G0W0+BSE run on GaBr2 in C2/m, at 6 GPa finished: median photon energy hν for optical transitions = 7.392 eV